{"formula": "Na2Li3Hg3", "sg": "P63/mcm", "xc": "r2SCAN+rVV10", "formation energy [eV/atom]": -0.18}
{"formula": "Sn₇P₄Br₄", "sg": "C2/m, no. 12", "xc": "r²SCAN", "volume [Å³/atom]": 31.2}
{"formula": "Sr2BeSi2O7", "sg": "P-421m", "xc": "r2SCAN, quasi-harmonic to first order", "mean linear thermal expansion at 300 K by r2SCAN [10⁻⁶/K]": 7.3, "mean linear thermal expansion from 300 to 1000 K by r2SCAN [10⁻⁶/K]": 8.9, "mean Grüneisen parameter at 300 K by r2SCAN": 1.09, "thermal pressure coefficient at 300 K by r2SCAN [MPa/K]": 2.40}
{"formula": "AuCrSe₂", "sg": "R-3m, no. 166", "xc": "r2SCAN+rVV10", "density [g/cm³]": 7.66, "cohesive energy [eV/atom]": 3.77}
{"formula": "LiMg₂Ga₂", "sg": "R-3m, no. 166", "case": "wavelength: 250, thickness: 10", "xc": "PBEsol, for the best-conducting or the mean polarisation", "energy of the lowest plasmon for the best-conducting or the mean polarisation [eV]": 12.38}
{"formula": "Cu₂GaAlTe₄", "sg": "I-42m, no. 121", "xc": "HSE06", "magnetic moment [μB/atom]": 0.00}
{"formula": "Hg2O", "sg": "C2/c", "xc": "r²SCAN", "calculated least direct gap [eV]": 1.46}
{"formula": "BaSi₂B₂O₈", "sg": "P321, no. 150", "xc": "r²SCAN", "magnetic moment [μB/atom]": 0.00}
{"formula": "Li₂CdSiO₄", "sg": "Pnma, no. 62", "xc": "r²SCAN", "formation energy [eV/atom]": -2.39}
{"formula": "Gd₂Mo₂C₂N", "sg": "C2/m, no. 12", "xc": "LDA", "depth of absorption at 30.4 nm by TDDFT [nm]": 12.5, "depth of absorption at 58.4 nm by TDDFT [nm]": 10.1, "reflectance at 30.4 nm by TDDFT [%]": 1.57, "reflectance at 58.4 nm by TDDFT [%]": 6.6}
{"formula": "LiCaCu4", "sg": "P-6m2", "xc": "PBE, from the Fermi surface", "mean plasma frequency [eV]": 5.34}
{"formula": "SrMn₂Bi₂", "sg": "P-3m1, no. 164", "xc": "r²SCAN", "largest atomic moment [μB]": 4.35, "magnetisation [T]": 0.00, "lead of parallel spins over the best other order [meV per magnetic atom]": -194}
{"formula": "Ta₃Ga", "sg": "Pm-3n, no. 223", "xc": "r²SCAN", "formation energy [eV/atom]": -0.13}
{"formula": "Be₂Al₂S₅", "sg": "C2, no. 5", "xc": "PBEsol", "magnetic moment [μB/atom]": 0.00}
{"formula": "In₃NbTe₄", "sg": "I-43m, no. 217", "xc": "r2SCAN+rVV10", "volume [Å³/atom]": 34.0}
{"formula": "PtSiS", "sg": "Pmn2₁, no. 31", "xc": "r²SCAN", "volume [Å³/atom]": 16.8}